Crystal; System; Theory; Remark; Migration barrier into a neighboring Ru vacancy [eV]
amorphous Ru37Ta37N26 with one Ru atom replaced by Ge; site average; RPBE on r2SCAN geometries; "not checked against measurements; a learned potential made the glass; some hops end in hardly any well; only 1 site gave a value; sites were chosen for an easy hop of the host's atom"; 1.16